First-principles data

LAK on r2SCAN geometries gives an O atom (bonded to 2 In and 2 Zn at 1.98 to 2.27 Å) in amorphous In-Ga-Zn-O (In:Ga:Zn = 2:2:1) (defect-free quenched configuration #4) (remark: such values missed their lab check; a learned potential made the glass) a quadrupole coupling C_Q of ¹⁷O of 3.18 MHz.
ωB97M-V//ωB97X-D3(BJ) gives gaseous WH2⁻ (sextet, anion of: tungsten dihydride) an electronic energy of the quartet relative to the sextet of 0.15 eV.
HISS gives oxygen-vacancy–hydrogen complex near the interface of an amorphous HfO₂ film on amorphous In₂O₃ (5.4 angstroms inside the HfO₂ (amorphous) from interface 1) (remark: one site in one model; a nearby site is lower; a lower state of another sort isn't counted; a lower structure may be missing; the passivant doesn't stay bonded at the defect; includes a wider rearrangement of the stack; not checked against measurements) a passivation reaction energy (negative if exothermic) exchanging atoms with H2 molecules (Fermi level at mid-gap of amorphous In2O3) of -4.02 eV.
r2SCAN ΔSCF gives an O atom (neighbours Zn at 1.95 Å (which has 3 O), Zn at 1.95 Å (4 O), Zn at 2.09 Å (5 O), In at 2.10 Å (5 O); 2.7 Å from the defect) at an O vacancy holding two H (charge 0; as two H on metals; the missing O was bonded to 1 In, 1 Ga and 1 Zn; nearest metals Zn at 2.1 Å, In at 2.1 Å, Zn at 2.7 Å, Ga at 3.0 Å and Ga at 3.1 Å) in amorphous InGaZnO4 (cooled at 3 K/ps) (remark: not checked against measurements; a learned potential made the glass) a core-level O 1s binding-energy shift (relative to its element's mean in the defect-free film) of -0.58 eV.
r2SCAN with semicore states predicts that a Ga atom (bonded to 4 O at 1.84 to 1.90 Å) in amorphous In-Ga-Zn-O (In:Ga:Zn = 3:1:1) (defect-free quenched configuration #4) (remark: such values missed their lab check; a learned potential made the glass) has a quadrupole coupling C_Q of ⁷¹Ga of -15.8 MHz.
r2SCAN + T-matrix and Boltzmann transport gives a sodium interstitial defect in 3C-SiC (net charge +1 per defect, number density 1 x 10^20/cm^3, scattering by free charge carriers excluded) (remark: this method missed its lab check on dopants that give free carriers; the defect's scattering is probably a little low; may not be converged in the phonon mesh) a lattice thermal conductivity at 200 K of 438 W/(m K), a lattice thermal conductivity at 400 K of 207 W/(m K) and a lattice thermal conductivity at 600 K of 142 W/(m K).
r2SCAN + T-matrix gives As on O's site in MgO [Fm-3m] (charge +1, 2 unpaired electrons) (remark: not checked against measurements; the defect's scattering is probably a little low; a weak resonance can come from the cell's size; leaves out scattering by the defect's spin or reorientation) a resonant phonon-scattering frequency of 3.9 THz.
B3LYP-D4/C-PCM with no outer waters gives aqueous [CrO3(O2)]²⁻ (tetrahedral, singlet, ligand bound by 1 O; ligand, in any protonation state: peroxide) a zero-point energy of 37.2 kJ/mol and a coordination number of Cr of 4.
TASK gives a stack of SiO2 on Si(001) (model 4) (interface no. 1) (remark: one small model of the interface; the same calculation in HSE06 missed its lab check) a valence band offset (VBM of Si less that of amorphous SiO2) of 3.24 eV and a conduction band offset (CBM of amorphous SiO2 less that of Si) of 4.25 eV.
r2SCAN meta-GGA predicts that a vacancy of Hf next to interstitial H in monoclinic HfO2 [P21/c] (charge -3, C1 symmetry) has a bond length H-O (at the defect) of 0.986 Å, a distance H···O (to the nearest acceptor that the defect's H faces) of 1.821 Å and a net spin moment of 0 μB.
PBE0-D3(BJ)//ωB97X-D3(BJ) gives the gas-phase dissociative electron attachment e⁻ + Ta(allyl)Cl4 → Ta(allyl)Cl3⁻ + Cl (remark: not checked against measurements) a thermochemical threshold energy at 0 K of 1.08 eV.
rev-vdW-DF2 gives F/γ-TiAl(110) (Al termination) a zero-point energy change on adsorption of 0.04 eV, a net Bader charge on the adsorbate of -1.00 e, a work function change on adsorption (one adsorbate per 1.37 nm²) of 0.03 eV and a highest harmonic wavenumber of the adsorbate of 336 cm-1.
transition-state theory on optB88-vdW//r2SCAN+rVV10 predicts that bis(ethylcyclopentadienyl)ruthenium adsorbed on a full inhibitor layer of (dimethylamino)trimethylsilane (bound by SiMe3(NMe2) → SiC5H14N* + ½ H2; 2.0 per nm²), less one molecule per cell, on clean Co(0001) (surface cell area 1.47 nm²) (remark: not checked against measurements; with estimated vibrations) has a Arrhenius activation energy of molecular desorption (250 °C) of 1.39 eV, a log10 of the rate constant of molecular desorption in s⁻¹ (150 °C) of 1.7, a log10 of the rate constant of molecular desorption in s⁻¹ (250 °C) of 4.9 and a log10 of the rate constant of molecular desorption in s⁻¹ (350 °C) of 7.0.
HSE06 on r2SCAN geometries gives an O atom (bonded to 2 In and 2 Zn at 1.94 to 2.36 Å) in amorphous InZnO_x (In/Zn = 1/1) (defect-free quenched configuration #4) (remark: such values missed their lab check; a learned potential made the glass) a quadrupole coupling C_Q of ¹⁷O of -1.80 MHz.
ωB97M-V/SMD//B3LYP-D4 with 12 explicit outer waters plus a DLPNO-CCSD(T) correction found without them predicts that the aqueous equilibrium [Zr(OH)(H2O)6]³⁺ + H2O ⇌ [Zr(OH)2(H2O)6]²⁺ + H⁺ (remark: the same calculation in ωB97M-V/SMD missed its lab check; the method's mean absolute error on like measurements is 1.9 log units; a structure keeps a stray imaginary mode) has a pKa at 25 °C of 1.8.
PBE0-D3(BJ) predicts that gaseous MoCl(OiPr)4 has a Mo-Cl distance (centre to ligand) of 2.397 Å, a shortest Mo-O distance (centre to ligand) of 1.829 Å, a longest Mo-O distance (centre to ligand) of 1.896 Å, an intrinsic atomic orbital charge on the central Mo of 1.67 e and a Bader charge on the central Mo of 2.53 e.
transition-state theory on ωB97M-V//r2SCAN+rVV10 gives the reaction O-H* + MoO2Cl2 → O-MoO2Cl* + HCl at a full inhibitor layer of hexamethyldisilazane (bound by SiMe3(NHSiMe3) + H* → SiC3H9* + SiC3H11N; 2.7 per nm²) on OH-terminated amorphous Al₂O₃ (7.2 OH nm⁻²) (cell footprint 1.11 nm², gas pressure set to 10 Pa) (remark: not checked against measurements; from a constrained structure, not a true saddle; one patch of a glass that a learned potential made; the products lie above the transition state; the slab has a lower form; with estimated vibrations) a log10 of the net rate per site in s⁻¹, ignoring competing reactions (250 °C) of -1.4, a log10 of the net rate per site in s⁻¹, ignoring competing reactions (400 °C) of -1.2 and a log10 of the net rate per site in s⁻¹, ignoring competing reactions (550 °C) of -1.0.
scalar-relativistic CCSD(T) predicts that an isolated neutral Na–Cs atom pair (lowest electronic state found, relative to the separated-atom limit) (remark: not checked against measurements) has an interaction energy (3.25 Å apart) of -0.416 eV.
DFT (PBEsol) predicts that the (224̄7)-twin boundary in WC-prototype TaN (remark: not checked against measurements; a lower structure may exist) has a work of separation of 4.13 J/m².
a collision-limit estimate on ωB97M(2)//PBE0-D3(BJ) predicts that the gas-phase reaction ZnMe2(NMe3) → ZnMe2 + NMe3 (remark: not checked against measurements; at the collision or kT/h limit) has a log10 of an upper bound on the high-pressure rate constant in s⁻¹ (300 °C) of 13.1.
HSE06-D3(BJ)//r2SCAN+rVV10 with a CCSD(T) cluster correction predicts that the etch step (*Si)2(*SiCl)Si• + IF5(g) → (*Si)2(*SiCl)SiF + IF4(g) (the dangling bond taking F from IF5) on dimer-reconstructed Si(100)-(2×1) surface with each dimer atom capped by one Cl (1.18 nm² supercell) (remark: not checked against measurements) has an adsorption energy before reaction (negative if bound) of -0.26 eV and a reaction energy (from the separated reactants to the separated products) of -1.63 eV.
optB88-vdW//rev-vdW-DF2 gives the elementary step SiHCl₃* → SiCl₃* + H* on the Si termination of tetragonal MoSi₂(112) at 12.1 nm⁻² O precoverage (supercell area of 1.24 nm²) (remark: not checked against measurements; the surface itself rearranges; the layer rearranges into a lower form than its reference; the layer has a lower arrangement that the search missed; may include a further rebuilding of the surface) a reaction energy (each species adsorbed separately) of -0.28 eV.
DFT-LDA gives polar orthorhombic (Pca21) Hf0.5Zr0.5O2 with Ge on 6.25% of the cation sites and uncompensated vacancies on 1.56% of the O sites (stress-free, one quasi-random Hf15Zr15Ge2O63 cell, uniform polarization reversal through the tetragonal structure) (remark: the same calculation in r2SCAN+rVV10 missed its lab check; the tetragonal structure is distorted; real films switch at far lower fields) an intrinsic coercive field from the path's steepest slope (forward) of 11.1 MV/cm and an intrinsic coercive field from the path's steepest slope (backward) of 8.2 MV/cm.
r2SCAN+rVV10 predicts that Hf₀.₅Zr₀.₅O₂ in the tetragonal P42/nmc structure with Ga replacing 12.5% of the cations, charge-balanced by vacancies on 3.12% of the O sites (stress-free, Hf₁₄Zr₁₄Ga₄O₆₂ SQS supercell, one configuration) (remark: the tetragonal cell is distorted, and is tetragonal only on average) has a mean Bader charge of Ga of 1.98 e, a mean Bader charge of Hf of 2.73 e, a mean Bader charge of Zr of 2.69 e and a mean Bader charge of O of -1.35 e.
transition-state theory on rev-vdW-DF2//r2SCAN+rVV10 predicts that the reaction HfCp2Me2 → Hf(C5H5)2Me* + Me* (HfCp2Me2 = bis(cyclopentadienyl)dimethylhafnium) at a full inhibitor layer of (dimethylamino)trimethylsilane (bound by SiMe3(NMe2) → SiC5H14N* + ½ H2; 2.0 per nm²), less one molecule per cell, on clean W(110) (cell footprint 1.48 nm², gas pressure set to 10 Pa) (remark: not checked against measurements; with estimated vibrations) has a log10 of the forward rate per site in s⁻¹, ignoring the reverse reaction (250 °C) of 4.1.
PBE0-D3(BJ) on r2SCAN+rVV10 geometries gives the reaction Si-Si + H2 → Si-H + H-Si of one molecule with one Si-Si bond in a-SiC:H with 42 at.% H (modeled as Si₄₀C₄₄H₆₀) (avg. over 3 typical bond sites) (remark: the same calculation in r2SCAN+rVV10 missed its lab check on reaction energies; the glass is a bond-switching model) a reaction energy (from the free gas and the empty glass, negative if favourable) of 0.54 eV.
r2SCAN meta-GGA predicts that one additional F atom incorporated in an amorphous WN matrix (not ZPE-corrected, mean across cells) (remark: not checked against measurements; a cell of the glass isn't fully settled; for H in metallic glasses such barriers are mostly above the measured ones; a learned potential made the glass) has an activation energy of permeation (per atom, from F2 gas) of -0.06 eV and an activation energy of diffusion of 2.76 eV.
r2SCAN meta-GGA gives one added water molecule (whole or as two hydroxyls) in amorphous In-Zn oxide (In:Zn = 1:2) (at a site beside a void where it rests at charge 0 as two hydroxyls, with O bonded to In at 2.12 Å, In at 2.20 Å, and O bonded to Zn at 1.99 Å, In at 2.25 Å, In at 2.33 Å, Fermi level at the conduction band minimum, against water vapour) (remark: a learned potential made the glass; not checked against measurements, and a related check on crystals missed; without dispersion; one site in one model) a formation energy (charge 0) of -0.63 eV.
ωB97M-V/SMD//B3LYP-D4 gives H₃O⁺-assisted hydrolysis of Ga(OH)₂(H₂O)–PH₂ (a cluster mimicking GaP) at the Ga–P bond in water (reactants plus 2 explicit H2O, etchant conc. 1 M, hydrolysis route) (remark: this method missed its lab check; the change with temperature is unreliable; the metal has fewer neighbors than in many solids, so may react far more easily than its film; the metal may hold too few waters; ωB97M-V's barriers on metals are below measured ones) a Gibbs energy barrier at 80 °C (largest rise from the reactants or any minimum reached first) of 71.5 kJ/mol, a log10 of the Eyring rate per bond in s⁻¹ (80 °C, 1 mol/L of etchant) of 2.3, a Gibbs energy barrier at 160 °C (largest rise from the reactants or any minimum reached first) of 72.8 kJ/mol and a log10 of the Eyring rate per bond in s⁻¹ (160 °C, 1 mol/L of etchant) of 4.2.
r2SCAN + T-matrix and Boltzmann transport predicts that ruthenium incorporated on the boron sublattice in cubic BAs [F4̄3m] (defects of charge +1 at 1×10²⁰ cm⁻³, 300 K, single-mode relaxation time approximation, no scattering by free electrons or holes) (remark: this method missed its lab check on dopants that give free carriers) has a phonon frequency (below which 50% of the heat is carried) of 4.4 THz and a phonon mean free path (below which 50% of the heat is carried) of 200 nm.
LAK on r2SCAN geometries gives an In atom (bonded to 5 O; 3.51 Å from the defect) at an O vacancy holding one H (charge -1; as H on metal; the missing O was bonded to 1 In and 3 Ga; nearest metals Ga at 1.5 Å, Ga at 2.1 Å, Ga at 2.1 Å, In at 2.3 Å and In at 3.5 Å) in amorphous In-Ga oxide (In:Ga = 1:5) (remark: such values missed their lab check, which had only other elements; a learned potential made the glass; metals trap two of the electrons, and in HSE06 such forms are almost never as stable as charge +1) a quadrupole coupling C_Q of ¹¹⁵In of -148 MHz.
PBE0-D3(BJ) gives gaseous AsEt3 a As-C distance (centre to ligand) of 1.973 Å, an intrinsic atomic orbital charge on the central As of 0.51 e and a Bader charge on the central As of 0.85 e.